First-principles data

1. Pt5S3Se6Te (P3m1), +1.5% biaxial strain in the (0001) plane: r2SCAN+D3(BJ) εzz (z normal to the (0001) plane) -3.130 %
2. TiNbMo6 (P4/mmm), +1.5% shear strain between [110] and [001]: DFT-LDA density of states N(E) averaged over approximately EF ± 0.2 eV 0.616 states/eV per atom
3. rhombohedral CB4Cl6O (No. 160), +4.5% shear strain between [11-20] and [0001]: PBEsol+D3(BJ) computed energy band gap 4.00 eV
4. Y3ScGa2Se6 (Cm), +1.6% biaxial strain in the (100) plane, other dimensions held: r2SCAN meta-GGA density of states N(E) averaged over approximately EF ± 0.4 eV 0.469 states/eV per atom, energy difference ΔE with respect to the unstrained lattice 4.714 meV atom⁻¹, average in-plane stress (tensile positive) 1.899 GPa
5. rhombohedral LiCa2AgCl6 (No. 146), at 2 GPa: DFT (PBEsol) (remark: doubtful) directional harmonic mean hole mass ⟨1/mh*⟩⁻¹ 3.372 mₑ
6. cubic Mn3Sn (No. 225), -4.5% uniaxial strain along [001], other dimensions held: PBEsol+DMFT (remark: not the ground state) highest long-lived on-site d-electron moment in the paramagnetic (PM) phase 2.834 μB, largest unscreened (instantaneous) d-shell local moment 3.153 μB
7. tetragonal Pb4Zr3O10 (No. 139): HSE06 hybrid DFT computed energy band gap 3.15 eV
8. tetragonal CrNi6Bi (No. 123): r2SCAN meta-GGA cell volume per atom 12.4 Å³ per atom
9. tetragonal BeSnSi2As4 (No. 82): r2SCAN meta-GGA calculated density 4.494 g/cm^3, average nearest-neighbor distance ⟨dNN⟩ 2.370 Å, a-axis length 5.747 Å, c-axis lattice parameter 10.82 Å, ⟨dNN⟩ (Sn site, 4-fold coordination) 2.727 Å
10. cubic TiMo4In (No. 216), on the lattice of TiFe4In: r2SCAN+rVV10 density of states N(E) averaged over approximately EF ± 0.2 eV 0.666 states/eV per atom
11. triclinic Cu2B2SSe3 (No. 1): r2SCAN meta-GGA CBM effective mass 0.43 mₑ
12. tetragonal Nb3Sn2 (No. 127): DFT (PBEsol) cell volume per atom 19.4 Å³ per atom